Computed values

Q: What does r2SCAN+rVV10 give for CsSO2F [P21/m]?
A: The formation energy is -2.0 eV/atom.

Task: estimate the r2SCAN+rVV10 result for an AlInP2(100) [zincblende (110)]/Cs2HgO2(001) stack, coincidence cell 3.
Answer: work of separation 0.181 J/m², shortest distance across 3.62 Å and interface dipole 1.12 eV

Q: What does r2SCAN+rVV10 give for a cubic NbN(100)/YMg(100) stack?
A: The work of separation is 2.15 J/m², the shortest distance across is 2.26 Å and the contact potential is 0.323 eV.

Task: estimate the r2SCAN+rVV10 result for a BaF2(110)/Cu3VS4(110) stack.
Answer: work of separation 0.635 J/m², shortest distance across 1.93 Å and interface dipole -1.57 eV

Task: estimate the r2SCAN+rVV10 result for a PdCoO2(01-12)/tetragonal GeO2(110) stack.
Answer: shortest distance across 1.98 Å and interface dipole -0.808 eV

Q: What does HSE06+SOC give for the junction between Ga0.25Al0.75As and Ga0.75Al0.25As, pseudomorphic on AlAs(001)?
A: The electron barrier from the first layer into the second is -0.0752 eV, the hole barrier from the first layer into the second is -0.298 eV, the calculated first layer's gap is 1.97 eV and the calculated second layer's gap is 1.60 eV.

Q: What does r2SCAN+rVV10 with HSE06 band edges give for a film of MnBi(10-10) on Ca2Si(011) (remark: this method failed a lab check: a barrier's change between two metals on one substrate)?
A: The electron barrier is 0.573 eV and the hole barrier is 0.103 eV.

Task: estimate the r2SCAN+rVV10 with HSE06 band edges result for a V(110) contact to MoSi2N4 monolayer (remark: this method failed a lab check: a barrier's change between two contacts, against spectra).
Answer: electron barrier 0.0236 eV and hole barrier 2.35 eV